ωB97M-V//r2SCAN+rVV10 gives the reaction O-H* + O-HfCl3* → (O)2HfCl2* + HCl (later ligand exchange; following O-H* + HfCl4 → O-HfCl3* + HCl; the grafted Hf is bonded to two O and one OH of the surface) on hydroxylated monoclinic HfO2(-111), with 2.3 terminal OH and 2.3 bridging OH per nm² (1.31 nm² cell) (remark: not checked against measurements) a reaction energy including product desorption of 2.19 eV, a reaction energy with products still adsorbed of 1.62 eV and an E_des (product) of 0.57 eV.